methylated amorphous SiO₂ with 2.8 × 10¹⁴ Si-CH₃/cm² and 1.4 × 10¹⁴ OH/cm² (SiOCH model), reaction O-H* + HfCpCl3 → O-Hf(C5H5)Cl2* + HCl (HfCpCl3 = trichloro(cyclopentadienyl)hafnium), 1.45 nm² supercell by optB88-vdW//r²SCAN+rVV10 (remark: r2SCAN+rVV10 missed its lab check on barriers; one patch of a glass that a learned potential made; the slab may have a lower form) → activation barrier (from the adsorbed state) 0.42 eV, transition-state energy (relative to the separated reactants) -0.45 eV
Al₂O₃ on (0001) Al₀.₂₅Ga₀.₇₅N, Al atom (bonded to 4 O at 1.71 to 1.81 Å; 2.5 Å from the defect's centre; 4.2 Å into the amorphous Al2O3 from the interface at the N face (000-1) of Al0.25Ga0.75N) at an O vacancy (charge +1; spin moment 1 μB; 3.2 Å into the amorphous Al2O3 from the interface at the N face (000-1) of Al0.25Ga0.75N) in a stack by PBEsol ΔSCF on HSE06 geometries (remark: atoms' shifts narrowly missed their lab check; one small model of the interface; the glass has partly ordered; the mean of any spin-split line; the frozen core made Al's shifts 12% off in test molecules; includes this model's interface dipole) → core-level Al 2p binding-energy shift (relative to the mean line inside the Al0.25Ga0.75N without the defect) 1.53 eV
gaseous AuCl(C2H4) by PBE0-D3(BJ) → dipole moment 5.71 D, HOMO energy -7.57 eV, calculated HOMO-LUMO gap 5.75 eV, zero-point energy 145.3 kJ/mol, standard entropy at 298 K 323 J/(mol K), harmonic wavenumber of the strongest infrared band 365 cm-1
c-BAs, Zr atom occupying a B lattice site (ZrB), each chemical potential set to the energy per atom of the pure element by rev-vdW-DF2 with HSE06 band edges (remark: not checked against measurements) → formation energy with Fermi level in mid gap 3.72 eV, most stable charge with Fermi level in mid gap 1 e
isolated Mo adatom on Cu(110) under 1.5% biaxial compressive strain by transition-state theory on PBEsol with r²SCAN+rVV10's prefactor (remark: not checked against measurements; the adatom is metastable, as it's lower once it enters or rearranges the surface; functionals disagree on its spin) → rate per path of hopping in the second easiest direction (25 °C) 3.3e-16 s⁻¹, rate per path of hopping in the second easiest direction (100 °C) 1.4e-10 s⁻¹, rate per path of hopping in the second easiest direction (250 °C) 0.00039 s⁻¹, rate per path of hopping in the second easiest direction (400 °C) 1.4 s⁻¹
aqueous-phase ligand exchange between [Ti(OH)₄(H₂O)₂] and H₃PO₄ yielding [TiO(HPO₄)(H₂O)₄] + H₂O, ligand, in any protonation state: phosphate by ωB97M-V/SMD//B3LYP-D4 with 12 explicit outer waters plus a DLPNO-CCSD(T) correction found without them (remark: not checked against measurements, and ωB97M-V/SMD's mean absolute error on binding constants is 1.8 log units) → log10 of the equilibrium constant at 25 °C 15.1
TaC (Fm-3m), interstitial H, most stable site, H next to 1 C, H taken from H2 gas by PBEsol on rescaled r²SCAN geometries (remark: not checked against measurements) → solution energy (without zero-point energy) 2.04 eV, solution energy (with zero-point energy from r2SCAN) 2.20 eV
Si(111) terminated with one H per outermost Si atom, etch step (*Si)SiF3 + H2O(g) → *SiH + SiF3(OH)(g) (H2O breaking the last Si-Si back bond; once the site has reacted with 2 HF), 1.15 nm² surface cell by RPBE//r²SCAN+rVV10 (remark: not checked against measurements) → adsorption energy before reaction (negative if bound) 0.02 eV, reaction energy (from the separated reactants to the separated products) -1.63 eV, reaction energy (from the separated reactants to the adsorbed products, before desorption) -1.41 eV, desorption energy of the gaseous product -0.22 eV
Si₄₄N₆₂H₂₆ model of a-SiN:H with 20% hydrogen content, reaction Si-H + HF → Si-F + H2 of one molecule with one Si-H bond, single 1.47 Å bond chosen as typical, d(Si–H) = 1.47 Å and d(Si–N) = 1.72, 1.75, 1.85 Å at the attacked Si, leaving H coordinated to 1 Si by PBE0-D3(BJ) on r²SCAN+rVV10 geometries (remark: barely checked against measurements; the glass is a bond-switching model; probably about 0.2 eV too low, to judge by coupled cluster on molecules) → transition-state energy (relative to the free gas and the empty glass) 1.42 eV
single selenium atom on a perfect, unsupported monolayer of hexagonal BN by rev-vdW-DF2 on r²SCAN+rVV10 geometries (remark: barely checked against measurements) → binding energy (at its deepest site, against the free atom, positive if bound) 0.67 eV
Σ3 (112)[1-10] symmetric tilt grain boundary in rock-salt HfN by r²SCAN → radius of the largest interstitial hole, to the nearest nucleus 2.15 Å
V in place of S in free-standing 2H-MoS₂ (monolayer) by r²SCAN+rVV10 (remark: not checked against measurements) → formation energy when neutral (from bcc V and α-S) 3.72 eV